First-principles data

Q: What does HISS give for ReRhCoSi (#216)?
A: The volume per atom is 13.3 Å³ per atom.

Task: estimate the N12 result for Cs6OTe2 (#225) (remark: without LO-TO splitting).
Answer: highest-frequency Γ mode without LO–TO splitting 242 1/cm

Q: What does GAM give for PtTeClF (#2) (remark: doubtful: it includes the strain energy of another functional's geometry)?
A: The formation energy per atom is -0.89 eV atom⁻¹.

Q: What does HSE06 hybrid DFT give for Sc2N (#186) (+3.6% (11-20) biaxial strain, out-of-plane dimension fixed)?
A: The lowest q = 0 optical phonon frequency ν_opt (minus sign if imaginary) is 52.28 1/cm.

Task: estimate the r2SCAN meta-GGA result for LiAgPb2I6 (#146).
Answer: εs 20.9

Q: What does DFT (PBEsol) give for HgZn2CdTe4 (#6)?
A: The lowest q = 0 optical phonon frequency ν_opt (minus sign if imaginary) is 25.16 1/cm.

Task: estimate the DD-RSH-CAM result for Li2GeSe3 (Imm2) (+2% biaxial strain in the (001) plane, other dimensions held).
Answer: calculated band gap Eg 2.12 eV

Q: What does r2SCAN+SOC give for PdSnBi2 (#65)?
A: The formation energy per atom is 0.02 eV atom⁻¹.